DFT results

Within r²SCAN+rVV10, without spin-orbit coupling, averaged at 300 K, over all directions, VInI3 in No. 63 is found to have an average hole effective mass of 1.82 m₀. Within r²SCAN+rVV10, averaged at 300 K, Cd(OH)F in P63mc is found to have an average hole effective mass of 2.65 m₀. Within r²SCAN, averaged at 300 K, over all directions, Zn2SiO4 in I-42d is found to have an average hole effective mass of 5.18 m₀. Within a calculation of effective masses (r²SCAN on HSE06's structure, without spin-orbit coupling), PbMg4Zn14Sn3Te2O32 in C2 is found to have an average hole effective mass of 5.68 m₀, a hole effective mass in the lightest direction of 3.64 m₀, a mh* along the heaviest direction of 9.19 m₀, a density of states effective mass of holes mdh of 4.20 m₀, a splitting between the top two valence bands at the VBM of 0.08 eV and a minimum VB1–VB2 splitting over states near the VBM of 0.00 eV. Ge3Sb2O9 in No. 176 was studied in r²SCAN, without spin-orbit coupling, averaged at 300 K, over all directions, where its average hole effective mass equals 1.83 m₀. Within r²SCAN, averaged at 300 K, over all directions, HfSr2GeO6 in No. 87 is found to have an average hole effective mass of 1.82 m₀. Within r²SCAN+rVV10, without spin-orbit coupling, averaged at 300 K, over all directions, Mg3Te2Se in No. 9 is found to have an average hole effective mass of 1.27 m₀. Within r²SCAN, without spin-orbit coupling, averaged at 300 K, over all directions, BaSr2As2S6 in Cc is found to have an average hole effective mass of 3.07 m₀. Within r²SCAN, averaged at 300 K, over all directions, Al2BiLaO6 in No. 36 is found to have an average hole effective mass of 1.73 m₀. CdSHCl in No. 186 was studied in r²SCAN+rVV10, averaged at 300 K, where its average hole effective mass equals 2.10 m₀. Within r²SCAN, averaged at 300 K, over all directions, chalcopyrite beryllium silicon nitride is found to have an average hole effective mass of 1.10 m₀. rutile zinc difluoride in No. 136 was studied in r²SCAN+rVV10, averaged at 300 K, where its average hole effective mass equals 2.86 m₀. Within r²SCAN+rVV10, without spin-orbit coupling, averaged at 300 K, over all directions, Mg2Be6Te3Se5 in Pm is found to have an average hole effective mass of 0.77 m₀. lithium hexafluorostannate (Li2SnF6) in No. 162 was studied in r²SCAN+rVV10, averaged at 300 K, where its average hole effective mass equals 11.07 m₀. HfNiLa2O6 in No. 14 was studied in r²SCAN+U+rVV10, without spin-orbit coupling, averaged at 300 K, over all directions, where its average hole effective mass equals 10.74 m₀. GeSbO3(AsO4) in P-1 was studied in r²SCAN+rVV10, averaged at 300 K, where its average hole effective mass equals 29.20 m₀. Within r²SCAN+rVV10, without spin-orbit coupling, averaged at 300 K, over all directions, MgTbCsTe3 in No. 63 is found to have an average hole effective mass of 0.57 m₀. Mg2ZnS3 in Cmc21 was studied in r²SCAN, averaged at 300 K, over all directions, where its average hole effective mass equals 1.43 m₀. ZnTi2O10As2 in No. 14 was studied in r²SCAN+rVV10, averaged at 300 K, where its average hole effective mass equals 3.88 m₀.